First-principles data

compound  theory  remark  E$_{m}$ of the Th–vacancy complex on Ir sites, ∥ [1$\bar{1}$0] [eV]  E$_{m}$ of the Th–vacancy complex on Ir sites, ∥ [11$\bar{2}$] [eV]
diffusion of thorium along the Σ3 (111)[1$\bar{1}$0] symmetrical tilt grain boundary in face-centered cubic iridium  DFT-r2SCAN  this method missed its lab check  2.44  2.44